Q: What does DFT (r2SCAN) give for SnIn<sub>2</sub>S in P1?
A: The E<sub>form</sub> is -0.25 eV atom⁻¹.

Task: estimate the DFT (r2SCAN) result for In<sub>2</sub>ZnNb<sub>3</sub> in P4/mmm (3 GPa).
Answer: volume strain ε<sub>V</sub> -1.993 %

Q: What does HSE06+D3 give for C<sub>2</sub>H<sub>2</sub>N<sub>2</sub>O in Pnma?
A: The calculated lowest direct bandgap is 5.464 eV.

Q: What does DFT-PBEsol give for Co<sub>3</sub>Si in Fm-3m?
A: The atomic volume is 10.5 Å³ per atom.